Simulation summary

Mn2Ag2AsS6 (C2)
functional: hybrid DFT (HSE06)
density of states within about 0.4 eV of the Fermi energy: 0.192 states/eV per atom
near-EF spin polarization: 98.06 %

Se7Te3Ti2V3 (P3m1), in the Hf3Ti2Se7Te3 lattice
functional: rev-vdW-DF2
density of states within about 0.4 eV of the Fermi energy: 0.730 states/eV per atom
near-EF spin polarization: 55.62 %
max. atomic spin moment ms: 1.387 μ_B

In2NiPd (Pmm2), under biaxial strain of -0.5% in the (001) plane
functional: DFT-PBEsol
density of states within about 0.4 eV of the Fermi energy: 0.411 states/eV per atom
strain-induced change in total energy: 0.499 meV per atom
average in-plane stress (σxx + σyy)/2 (tensile > 0): -1.041 GPa

Ba2Nb5O9 (P4/mmm), under biaxial strain of +1.5% in the (100) plane
functional: BLYP
density of states within about 0.4 eV of the Fermi energy: 0.216 states/eV per atom